Computed values

Compound & Space group & Method & Remark & E$_{form}$ [eV atom⁻¹] \\
\hline
Mo$_3$Se$_7$TaTe & P3m1, No. 156 & r²SCAN+D3(BJ) & - & -0.72 \\
In2Ga2AlSb5 & R3m & PET-MAD-S 1.6 (machine-learned potential) & - & -0.22 \\
Ti4WRu3 & I4/mmm & SevenNet-l3i5 (machine-learned potential) & - & -0.60 \\
C$_3$TaTi$_2$ & P$\bar{6}$m2, No. 187 & PBEsol & - & -0.23 \\
Cs2TeICl5 & I4mm & r2SCAN & - & -1.44 \\
Au$_3$PdTi$_2$ & P4mm, No. 99 & r²SCAN+SOC & - & -0.59 \\
MgO$_8$Pt$_3$ & R$\bar{3}$m, No. 166 & LDA & doubtful: it includes the strain energy of another functional's geometry & -1.06 \\
Au$_4$Si & I$\bar{4}$2m, No. 121 & LDA & - & -0.04 \\